{"formula": "aqueous etch step in which H2O cleaves the Ge-Ge bond of GeH(OH)₂-GeH₃ (cluster model of Ge) with assistance from NH₃", "case": "3 additional explicit water molecules, 1 M etchant, associative mechanism", "xc": "PBE0-D3(BJ)/SMD//B3LYP-D4", "remark": "this method missed its lab check; in ωB97M-V/SMD it lies below a neighboring minimum, so is no barrier from that side", "relative Gibbs energy of TS1 (Ge-O bond forming and H transfer, 25 °C, separated reactants taken as zero) [kJ/mol]": 53.6}
{"formula": "aqueous-phase hydrolysis of the Ge-Si linkage by water in the GeH₂(SiH₃)-SiH₃ cluster representing SiGe", "case": "microsolvated by 4 additional waters, in pure water, direct adduct-free channel", "xc": "PBE0-D3(BJ)/SMD//B3LYP-D4", "remark": "this method missed its lab check; a structure keeps a stray imaginary mode", "Gibbs energy of the first transition state relative to the separated reactants (2 Ge-O bonds form and Ge-Si breaks, 25 °C) [kJ/mol]": 198.0}
{"formula": "the aqueous cleavage of the Si-O bond of Si(CH3)(OH)2-OH (a cluster model of a low-k organosilicate) by acid hydrolysis with H3O⁺", "case": "3 further explicit waters, etchant at 1 mol/L, associative path", "xc": "r2SCAN-D4/SMD//B3LYP-D4", "remark": "this method missed its lab check; in ωB97M-V/SMD it lies below a neighboring minimum, so is no barrier from that side; probably too high, as the hydronium must stay beside the bond", "relative Gibbs energy of TS1 (Si-O bond forming and H transfer, 25 °C, separated reactants taken as zero) [kJ/mol]": 68.0, "ΔG‡ of the second TS (Si–O scission with H transfer, 25 °C) measured from the separated reactants [kJ/mol]": 65.6}
{"formula": "aqueous-phase water attack that cleaves the Si-O bond of a low-k carbon-doped oxide model (the Si(CH₃)(OH)₂-OH cluster)", "case": "in neat water with 3 additional explicit waters, associative route", "xc": "ωB97M-V/C-PCM//B3LYP-D4", "remark": "this method missed its lab check; in ωB97M-V/SMD it lies below a neighboring minimum, so is no barrier from that side", "ΔG‡(TS1) relative to separated reactants (Si–O formation + 2 H transfers, 25 °C) [kJ/mol]": 118.7, "Gibbs free energy of TS2 (Si–O bond cleavage with 2 H transfers) relative to the separated reactants at 25 °C [kJ/mol]": 118.7}